Computed values

Compound, Case, Method, Peak restoring force on O [eV/Å], Outward normal displacement of O at peak force [angstrom], Polar emission angle as the O comes clear of the surface [°], Lateral translational energy of O upon detachment from the surface [eV], Slab KE as O clears the surface [eV], Largest displacement of any substrate atom when the oxygen atom breaks free of the surface [angstrom]
bare MgO(100), "recoil ejection of O from the surface, kick 50° from the outward normal at a random open azimuth to the O atom, which has 5 O-Mg bonds to the surface and is outermost, 1.41 nm² cell at 0 K, one trajectory after a recoil of 13.41 eV", r2SCAN molecular dynamics, 1.98, 2.08, 44, 1.06, 0.97, 0.59